Crystal, Space group, System, Functional, Result
Tl4Zr2Si3O12, R-3c, -, r²SCAN, ρ_calc 6.91 g cm⁻³; decomposition energy ΔEd (compound minus competing phases) 82 meV/atom; cohesive energy per atom 5.77 eV atom⁻¹
Cs2CaZnCl6, Fm-3m, -, r²SCAN+rVV10, formation enthalpy -2.26 eV atom⁻¹
ordered LaCuTe1.5Se0.5, P-1, -, r²SCAN, mean atomic volume 26.8 Å³ per atom
LaScGe, I4/mmm, (0 0 1) surface plane, GGA-PBEsol, surface energy σ 0.66 J/m2
ZnInAlSnN4, Pc, -, r²SCAN, mean atomic volume 13.1 Å³ per atom
K2MgTiO4, Pca21, -, r²SCAN+rVV10, formation enthalpy -2.74 eV atom⁻¹
MgAlAsTe, Pna21, -, HSE, mean atomic volume 27.9 Å³ per atom
HgSb2O6, P-31m, -, r²SCAN+D4, K0 127 GPa
BaAgCuSiS4, I-4, -, HSE, formation enthalpy -1.06 eV atom⁻¹
CaMgAsI, P-3m1, -, HSE, calculated energy gap 2.52 eV
Cu2Th3S7, P6_3, (10-12) surface plane, r²SCAN, surface energy σ 0.73 J/m2
CdAl3SiP5, P2_1, -, a fit to the RPA's screening (on r²SCAN's bands), reciprocal screening length 1.22 Å⁻¹
AlSi2B4O5N4(OH), P1, -, "G0W0@r²SCAN, before the exciton", calculated fundamental gap from G0W0 without electron–hole interaction 6.22 eV
Ba5Hf4TaN10, P4/n, -, r²SCAN, surface energy of the most stable facet and termination 0.43 J/m2
LiFeSb2O7, Pnna, -, r²SCAN+U, mean atomic volume 10.9 Å³ per atom
Li9Cu7Te8, F-43m, -, r²SCAN+rVV10, formation enthalpy -0.65 eV atom⁻¹